Task: estimate the SevenNet-0 (machine-learned potential) result for Cs4Sn3PbSb4 in P3m1 (-1.6% biaxial strain in the (10-10) plane).
Answer: energy difference ΔE with respect to the unstrained lattice 1.187 meV/atom and average in-plane stress (tensile positive) -0.288 GPa

Task: estimate the vdW-DF3-opt1 result for carborundum (SiC) in P4_2/mnm, tetragonal ([100] axis strained uniaxially by -3%).
Answer: energy difference ΔE with respect to the unstrained lattice 9.537 meV/atom and uniaxial stress σ (positive in tension) -9.063 GPa

Q: What does r2SCAN+D3(BJ) give for GaBNAs in P-6m2 (-0.5% biaxial strain in the (0001) plane)?
A: The energy difference ΔE with respect to the unstrained lattice is 1.444 meV/atom and the average in-plane stress (tensile positive) is -2.823 GPa.

Task: estimate the PBEsol result for dibismuth triselenide (Bi2Se3) in P2_1/m, monoclinic (-4.5% (100) biaxial strain, out-of-plane dimension fixed).
Answer: energy difference ΔE with respect to the unstrained lattice 32.37 meV/atom and average in-plane stress (tensile positive) -4.210 GPa

Task: estimate the MACE-MPA-0 (machine-learned potential) result for MgCaSeS in Amm2, orthorhombic ([010] axis strained uniaxially by -2.4%).
Answer: energy difference ΔE with respect to the unstrained lattice 2.769 meV/atom and uniaxial stress σ (positive in tension) -1.529 GPa

Task: estimate the PET-OMAD-S (machine-learned potential) result for alpha-germanium(II) telluride in R3m, rhombohedral ([11-20], [1-100] shear strain component = +3.6%).
Answer: energy difference ΔE with respect to the unstrained lattice 3.528 meV/atom and σ_shear 1.197 GPa

Q: What does EAM (force field) give for Ta4W in R-3m (-3% uniaxial strain along [11-20])?
A: The energy difference ΔE with respect to the unstrained lattice is 11.22 meV/atom and the uniaxial stress σ (positive in tension) is -6.687 GPa.

Q: What does PBEsol+D3 give for CuBS2 in I-42d, tetragonal (uniaxial ε_[001] = +4.5%, ε⊥ = 0)?
A: The energy difference ΔE with respect to the unstrained lattice is 15.43 meV/atom and the uniaxial stress σ (positive in tension) is 7.824 GPa.

Task: estimate the CHGNet 0.3.0 (machine-learned potential) result for wurtzite boron monoarsenide ([0001] axis strained uniaxially by -3%).
Answer: energy difference ΔE with respect to the unstrained lattice 6.330 meV/atom and uniaxial stress σ (positive in tension) -4.795 GPa

Task: estimate the r2SCAN+D3(BJ) result for TiSnS4 in P-3m1 (+1.5% biaxial strain in the (0001) plane).
Answer: energy difference ΔE with respect to the unstrained lattice 4.802 meV/atom and average in-plane stress (tensile positive) 2.436 GPa

Q: What does LDA give for LaAlSeS in Pm (+1.6% biaxial strain in the (001) plane, other dimensions held)?
A: The energy difference ΔE with respect to the unstrained lattice is 5.916 meV/atom and the average in-plane stress (tensile positive) is 2.543 GPa.

Task: estimate the rigid-ion Morse (force field) result for Mg5ZnO6 in P-6m2 (+2% biaxial strain in the (11-20) plane).
Answer: energy difference ΔE with respect to the unstrained lattice 4.062 meV/atom and average in-plane stress (tensile positive) 2.933 GPa

Q: What does r2SCAN give for bismuth orthoniobate (BiNbO4) in Cmc2_1, orthorhombic ((001)-plane biaxial strain: +2%)?
A: The energy difference ΔE with respect to the unstrained lattice is 8.664 meV/atom and the average in-plane stress (tensile positive) is 4.927 GPa.

Q: What does r2SCAN give for Ga4Sb3P in P-43m (-3% uniaxial strain along [111])?
A: The energy difference ΔE with respect to the unstrained lattice is 8.602 meV/atom and the uniaxial stress σ (positive in tension) is -3.450 GPa.

Q: What does r2SCAN give for Sn5S2Se2Te in R3m, rhombohedral ((10-10)-plane biaxial strain: -2.4%) (remark: doubtful: the cell's symmetry or starting geometry may have kept it from a lower structure)?
A: The energy difference ΔE with respect to the unstrained lattice is 8.787 meV/atom and the average in-plane stress (tensile positive) is -0.963 GPa.

Task: estimate the PET-OMat-S+D3(BJ) (machine-learned potential) result for Al2In2P3As in R3m, rhombohedral ([0001] axis strained uniaxially by +2%).
Answer: energy difference ΔE with respect to the unstrained lattice 3.347 meV/atom and uniaxial stress σ (positive in tension) 2.346 GPa

Task: estimate the PBEsol result for TiSiO4 in Cmmm (+1.5% shear strain between [010] and [001]).
Answer: energy difference ΔE with respect to the unstrained lattice 0.787 meV/atom and σ_shear 1.843 GPa

Q: What does SevenNet-l3i5+D3(BJ) (machine-learned potential) give for Zn2SrF6 in C2/m, monoclinic ((001)-plane biaxial strain: -2.4%)?
A: The energy difference ΔE with respect to the unstrained lattice is 5.000 meV/atom and the average in-plane stress (tensile positive) is -2.242 GPa.

Q: What does SCAN+rVV10 give for c-boron nitride ([110], [001] shear strain component = +3%)?
A: The energy difference ΔE with respect to the unstrained lattice is 7.707 meV/atom and the σ_shear is 14.09 GPa.

Task: estimate the LDA result for Ga2In2SSe3 in Pm, monoclinic (-3% (001) biaxial strain, out-of-plane dimension fixed).
Answer: energy difference ΔE with respect to the unstrained lattice 16.70 meV/atom and average in-plane stress (tensile positive) -3.787 GPa

Q: What does LDA give for Mo2SSeTe2 in R3m, rhombohedral ((0001)-plane biaxial strain: +2.4%)?
A: The energy difference ΔE with respect to the unstrained lattice is 14.95 meV/atom and the average in-plane stress (tensile positive) is 4.585 GPa.

Task: estimate the PBEsol+D4 result for wurtzite gallium mononitride in P6_3mc, hexagonal ([1-100], [11-20] shear strain component = +4.5%).
Answer: energy difference ΔE with respect to the unstrained lattice 7.701 meV/atom and σ_shear 4.898 GPa

Task: estimate the PBEsol result for indium orthovanadate (InVO4) in Cmcm, orthorhombic ([100] axis strained uniaxially by -1.6%).
Answer: energy difference ΔE with respect to the unstrained lattice 1.541 meV/atom and uniaxial stress σ (positive in tension) -2.252 GPa

Q: What does PET-OMAD-S (machine-learned potential) give for VPd7 in I4/mmm (+2% uniaxial strain along [110])?
A: The energy difference ΔE with respect to the unstrained lattice is 3.300 meV/atom and the uniaxial stress σ (positive in tension) is 3.522 GPa.